According to rev-vdW-DF2//r2SCAN+rVV10, tricarbonyl(1,3-cyclohexadiene)ruthenium adsorbed on amorphous HfO2 with 6.7 OH per nm² (coverage 0.84 per nm², intact) (remark: not checked against measurements; one small patch, and a learned potential made the glass) has a binding energy to the surface (negative if bound) of -0.84 eV.

According to ωB97M-V//r2SCAN+rVV10, SiH₂I₂ adsorbed on Si(111)-(1×1)-H with monolayer H termination of the top Si atoms (coverage 0.87 per nm², intact) (remark: not checked against measurements) has a binding energy to the surface (negative if bound) of -0.41 eV.

At the ωB97M-V//r2SCAN+rVV10 level, O₃ on fluorinated m-ZrO₂(1̄11), surface F density 18.0 × 10¹⁴ cm⁻² (coverage 0.75 per nm², intact) (remark: not checked against measurements; the surface is metastable, as it has a lower form) shows a binding energy to the surface (negative if bound) of -0.47 eV.

According to RPA@PBEsol//r2SCAN+rVV10, SiH₄ adsorbed on amorphous SiO₂ with 2.1 OSiMe3 and 2.1 OH per nm² (coverage 0.69 per nm², intact) (remark: not checked against measurements; distant slab atoms move, so it may depend on the cell's size; one small patch, and a learned potential made the glass; the surface is metastable, as it has a lower form) has a binding energy to the surface (negative if bound) of -0.20 eV.

At the r2SCAN+rVV10 level, adsorbed aniline on the bare (111) surface of rhodium (coverage 1.01 per nm², intact) (remark: this method missed its lab check) shows a binding energy to the surface (negative if bound) of -3.31 eV.

At the RPBE-D3//r2SCAN+rVV10 level, C2H4 adsorbed on 4H-SiC(0001), with one OH on each top Si atom (coverage 1.02 per nm², intact) (remark: not checked against measurements; an idealized termination) shows a binding energy to the surface (negative if bound) of -0.22 eV.

At the RPBE//rev-vdW-DF2 level, Al(N(CH₃)₂)Cl₂(ads) on Al₃Ta(110) with outermost Al layer (remark: the same calculation in rev-vdW-DF2 missed its lab check) shows a ΔE_ads (negative for stable adsorption) of -1.52 eV and an E_form (ref. Al(s), CH₄(g), NH₃(g), HCl(g), H₂(g)) of -1.50 eV.

According to vdW-DF2, atomic Cl adsorbed on Ru(0001), with a quarter layer of O in hcp hollows (2×2) (coverage 0.99 per nm²) (remark: not checked against measurements) has a binding energy to the surface (negative if bound) of -2.84 eV and an energy of adsorption from half an isolated Cl₂ molecule of -1.70 eV.

According to rev-vdW-DF2, Al(N(CH₃)₂)Cl₂ adsorbed on Al/Ni-terminated NiAl(110) (remark: this method missed its lab check) has a ΔE_ads (negative for stable adsorption) of -2.18 eV and an E_form (ref. Al(s), CH₄(g), NH₃(g), HCl(g), H₂(g)) of -2.72 eV.

At the RPA+rSE@PBEsol//r2SCAN+rVV10 level, NH3 adsorbed on amorphous Si3N4 with 4.3 F and 4.3 NH per nm² (coverage 0.86 per nm², intact) (remark: not checked against measurements; one small patch, and a learned potential made the glass; the surface is metastable, as it has a lower form) shows a binding energy to the surface (negative if bound) of -0.79 eV.

According to optB88-vdW//rev-vdW-DF2, Ir(acac)(CO)2 adsorbed on Ir(111) precovered with 3.7 NH per nm² (1.61 nm² cell, acac: acetylacetonate) (remark: the same calculation in rev-vdW-DF2 missed its lab check on clean surfaces; the layer rearranges into a higher form than its reference, and a lower one may exist; the search may have missed a lower arrangement of the layer) has a ΔE_ads (negative for stable adsorption) of -2.55 eV and a ΔE_ads relative to the clean surface (positive = weaker adsorption) of 0.45 eV.

According to ωB97M-V//r2SCAN+rVV10, MoO₂Cl₂ on bare beta-Ga₂O₃(010) (coverage 0.73 per nm², intact) (remark: not checked against measurements; the surface is metastable, as it has a lower form; at best metastable, as a reacted form is lower in r2SCAN+rVV10) has a binding energy to the surface (negative if bound) of -3.24 eV.

At the ωB97M-V//r2SCAN+rVV10 level, SiMe3(NMe2) adsorbed on hydroxylated wurtzite ZnO(10-10), with 3.0 terminal OH, 3.0 bridging OH and 3.0 H2O per nm² (coverage 0.75 per nm², intact) (remark: not checked against measurements) shows a binding energy to the surface (negative if bound) of -0.72 eV.

According to ωB97M-V//r2SCAN+rVV10, (1,5-cyclooctadiene)(ethylcyclopentadienyl)iridium adsorbed on hydroxylated α-Al2O3(0001), with 15.3 bridging OH per nm² (coverage 0.73 per nm², intact) (remark: not checked against measurements) has a binding energy to the surface (negative if bound) of -1.04 eV.

According to RPBE-D3//r2SCAN+rVV10, 3-hexyne adsorbed on bare α-MoO3(010) (coverage 0.77 per nm², intact) (remark: electrons probably enter the slab's conduction band, so it's sensitive to the cell and method; a bond of the surface opens) has a binding energy to the surface (negative if bound) of -0.87 eV.

At the HSE06-D3//r2SCAN+rVV10 level, MgCp2 adsorbed on a free monolayer of MoS2, with one top S in 16 missing (coverage 0.72 per nm², intact) (remark: not checked against measurements) shows a binding energy to the surface (negative if bound) of -0.80 eV.

According to ωB97M-V//r2SCAN+rVV10, TiCl4 adsorbed on hydroxylated MgO(111), with 13.1 bridging OH per nm² (coverage 1.09 per nm², intact) (remark: not checked against measurements; a bond of the surface opens) has a binding energy to the surface (negative if bound) of -1.93 eV.

At the optB88-vdW//rev-vdW-DF2 level, Si₂H₆(ads) on TiSi₂(021) (C49 structure, Si termination, a < c < b) (remark: the same calculation in rev-vdW-DF2 missed its lab check) shows a ΔE_ads (negative for stable adsorption) of -0.39 eV and an E_f (vs. SiH₄(g), H₂(g)) of -0.25 eV.

According to rev-vdW-DF2, SiF₄ on the bare platinum (111) surface (coverage 0.94 per nm², intact) (remark: the same calculation in r2SCAN+rVV10 missed its lab check) has a binding energy to the surface (negative if bound) of -0.22 eV.

According to rev-vdW-DF2, N₂ on O-terminated TiN(111), with 1 ML O in the next-layer N sites and 1/3 of the O atoms capped by H (coverage 1.08 per nm², intact) (remark: not checked against measurements; an idealized termination) has a binding energy to the surface (negative if bound) of -0.17 eV.

According to rev-vdW-DF2//r2SCAN+rVV10, TiCl₄ on the chlorinated rutile TiO₂(110) surface carrying 2.6 terminal and 2.6 bridging Cl atoms per nm² (coverage 0.87 per nm², intact) (remark: not checked against measurements; depends on the slab's thickness) has a binding energy to the surface (negative if bound) of -0.46 eV.

According to ωB97M-V//r2SCAN+rVV10, BCl3 adsorbed on fluorinated bixbyite In2O3(111), with 3.4 bridging F per nm² (coverage 0.56 per nm², intact) (remark: not checked against measurements) has a binding energy to the surface (negative if bound) of -2.30 eV.

At the optB88-vdW//rev-vdW-DF2 level, Si₂H₆ on (CH₃)₃CN/Mo(110) at a precoverage of 1.7 (CH₃)₃CN/nm² (1.75 nm² cell) (remark: the same calculation in rev-vdW-DF2 missed its lab check on clean surfaces; an adsorbed state may be short-lived; only a state on top of the layer, and a chemisorbed one may have been missed; it may split as it lands) shows a ΔE_ads (negative for stable adsorption) of -0.41 eV.

According to RPBE//rev-vdW-DF2, CH₄/Cu(111) (remark: the same calculation in rev-vdW-DF2 missed its lab check) has a ΔE_ads (negative for stable adsorption) of 0.09 eV.